DFT results

According to rev-vdW-DF2 with spin-orbit coupling, a 3-layer stack of α-In2Se3-type Ga2Se3 (fourfold side up) in AcBbA BaCcB CbAaC stacking (sites lettered from the bottom, anions in capitals) (remark: not checked against measurements; rough, as the gap is nearly or fully closed) has a layer 2 character of the conduction-band minimum (bottom layer = 1) of 0.00 % and a layer 3 character of the conduction-band minimum (bottom layer = 1) of 0.00 %.